rhombohedral ordered Sn0.125Si0.875 (#160) | r2SCAN | volume: 22 Å³/atom